Calculated properties

Compound, Case, Method, Remark, ⟨dNN⟩ around N [Å], Smallest first-neighbour distance around nitrogen [Å], Longest N nearest-neighbor bond length [Å], N displacement from the substitutional site [Å], Total magnetization per dopant atom [μ_B], avg. NN bond length of the replaced host atom (undoped) [Å]
Si3Ge (P-4m2) with N on 1.56% of the Ge sites (1.9×10²⁰ cm⁻³), "ordered alloy, periodic array of neutral dopants, at the undoped r2SCAN lattice, site symmetry m", r²SCAN, "not checked against measurements; another form is close in energy, and other methods may prefer it", 2.169, 1.842, 3.146, 0.60, 1, 2.396